First-principles data

crystal, symmetry, theory, result
W5Si3, I4/mcm, DFT (LDA), cell volume per atom 13.9 A^3/atom
Ca7HgSi8Te8O48, "P312, No. 149", r2SCANh, crystallographic density D_x 4.91 g/cm^3; energy relative to competing phases 13 meV per atom